First-principles data

PBEsol+D3 run on paraguanajuatite (bismuth selenide), sheet, layer number N = 1 finished: IP = 5.95 eV
PBEsol run on Sn2Si3CGe4 in Imm2, no. 44 finished: calculated band gap = 0.00 eV
r2SCAN+rVV10 run on ScGeSbTe4 in R3m, no. 160 finished: calculated band gap = 0.22 eV
PBEsol run on Sc2In2GaN5 in R3m, no. 160, V_In⁰ (site 2 of 2), 30-atom cell, chemical potentials of the pure elements finished: energy of formation = 4.51 eV